Simulation summary

gaseous Ir(O2CH)⁻, doublet, rearranged, anion of: (formato)iridium by ωB97X-D3(BJ) (remark: a ground state's spin is unsure) -> minimum interatomic separation between Ir and O 1.982 angstrom